Task: estimate the r2SCAN meta-GGA result for monoclinic MgCdHg2S4 [Cm, No. 8].
Answer: avg. NN distance at the S site (4 neighbors) 2.533 Å